formula	case	method	remark	result
gas-phase reaction Ti(N(CH3)2)3Cp → Ti(CH3NCH2)(N(CH3)2)Cp + HN(CH3)2	-	PBE0-D3(BJ)	the same calculation in ωB97M-V missed its lab check on main-group barriers; the saddle lies below the separated products	enthalpy barrier at 298 K for one step 108.3 kJ mol⁻¹; activation entropy at 298 K and 1 bar (one step) -24 J/(mol K)
gas-phase reaction Mo(thd)3 + H2 → MoH(thd)2 + Hthd	thd: 2,2,6,6-tetramethyl-3,5-heptanedionato	ωB97M(2)//PBE0-D3(BJ)	not checked against measurements; the saddle lies below the separated products; oxidative addition wasn't searched	enthalpy of activation, ΔH‡, at T = 298 K for a single step, with separated reactants as the zero of enthalpy 145.2 kJ mol⁻¹
gas-phase reaction SiMe3(NMe2) + H2O → SiMe2(NMe2)(OH) + CH4	-	r2SCAN-D4//PBE0-D3(BJ)	not checked against measurements; the barrier from the reactants' complex may be much higher	enthalpy of activation, ΔH‡, at T = 298 K for a single step, with separated reactants as the zero of enthalpy 163.9 kJ mol⁻¹
gas-phase proton-transfer reaction SiF4 + HI → SiF3I + HF	-	r2SCAN-D4//ωB97X-D3(BJ)	the same calculation in ωB97M-V missed its lab check on activation energies	298 K activation enthalpy for the singlet channel measured from the separated-reactant asymptote 159.9 kJ mol⁻¹
the gas-phase reaction MoO2Br2 + Si(NH2)4 → MoO(NHSi(NH2)3)(OH)Br2	second reactant: a molecular model of an amino group; surface modeled: silicon nitride	r2SCAN-D4//ωB97X-D3(BJ) (ωB97X-V for some structures)	not checked against measurements; another of the model's groups binds in the highest saddle, which may lie too low	298 K activation enthalpy for the singlet channel measured from the separated-reactant asymptote 44.5 kJ mol⁻¹
the gas-phase reaction SiI3N(CH3)2 → CH3NCH2 + SiHI3	-	optB88-vdW//PBE0-D3(BJ)	the same calculation in ωB97M-V missed its lab check on main-group barriers	enthalpy barrier at 298 K for one step 260.9 kJ mol⁻¹
gas-phase silyl group transfer between B(CH3)3 and SiH4 producing CH3B(CH3)SiH3 and CH4	-	CCSD(T)//ωB97X-D3(BJ)	not checked against measurements	298 K activation enthalpy for the singlet channel measured from the separated-reactant asymptote 128.5 kJ mol⁻¹
the gas-phase reaction GeH3Et → GeH2 + C2H6	-	CCSD(T)//PBE0-D3(BJ)	the same calculation in ωB97M-V missed its lab check	one-step enthalpic barrier at 298 K 239.3 kJ mol⁻¹
gas-phase reaction Ir(MeCp)(chd) + NH3 → Ir(NH2)(chd) + MeCpH	chd: 1,3-cyclohexadiene	ωB97M-V//PBE0-D3(BJ)	not checked against measurements; the saddle lies below the separated products; the barrier from the reactants' complex may be much higher	enthalpy of activation, ΔH‡, at T = 298 K for a single step, with separated reactants as the zero of enthalpy 175.3 kJ mol⁻¹; activation Gibbs energy ΔG‡ at 298 K and 1 bar for a single step, with separated reactants as the zero of energy 222 kJ mol⁻¹; activation Gibbs energy ΔG‡ at 500 K and 1 bar for a single step, with separated reactants as the zero of energy 255 kJ mol⁻¹; activation Gibbs energy ΔG‡ at 700 K and 1 bar for a single step, with separated reactants as the zero of energy 287 kJ mol⁻¹
the gas-phase ligand exchange TiF4 + Si2H6 → TiHF3 + SiH3SiH2F	-	PW6B95-D3(BJ)//ωB97X-D3(BJ)	not checked against measurements	298 K activation enthalpy for the singlet channel measured from the separated-reactant asymptote 100.9 kJ mol⁻¹
the gas-phase reaction Hf(N(CH3)2)4 → Hf(CH3NCH2)(N(CH3)2)2 + HN(CH3)2	-	r2SCAN-D4//PBE0-D3(BJ)	the same calculation in ωB97M-V missed its lab check on main-group barriers; the saddle lies below the separated products	enthalpy barrier at 298 K for one step 145.3 kJ mol⁻¹
gas-phase reaction Bi(OiPr)3 + H2O → Bi(OH)(OiPr)2 + iPrOH	-	ωB97M(2)//PBE0-D3(BJ)	not checked against measurements; the barrier from the reactants' complex may be much higher	enthalpy of activation, ΔH‡, at T = 298 K for a single step, with separated reactants as the zero of enthalpy 20.3 kJ mol⁻¹
gas-phase reaction Si(OMe)3(OiPr) → SiH(OMe)3 + Me2CO	-	ωB97M(2)//PBE0-D3(BJ)	not checked against measurements	one-step enthalpic barrier at 298 K 292.4 kJ mol⁻¹
the gas-phase reaction InMe2(NHEt) → InHMe2 + HN=CHMe	-	CCSD(T)//PBE0-D3(BJ)	not checked against measurements	one-step enthalpic barrier at 298 K 130.0 kJ mol⁻¹
the gas-phase reaction Pt(MeCp)(CH3)3 → Pt(CH3)2 + cyclo[C(CH3)CHCH(CH3)CHCH]	-	PBE0-D3(BJ)	the same calculation in ωB97M-V missed its lab check on main-group barriers	enthalpy barrier at 298 K for one step 193.3 kJ mol⁻¹; activation entropy at 298 K and 1 bar (one step) -3 J/(mol K)
protonolysis reaction IrF6 + HN(CH3)2 → Ir(N(CH3)2)F5 + HF in the gas phase	-	r2SCAN-D4//ωB97X-D3(BJ)	the same calculation in ωB97M-V missed its lab check on activation energies; strong spin-orbit coupling is left out	quartet-path enthalpy barrier at 298 K measured from the separated reactants 53.8 kJ mol⁻¹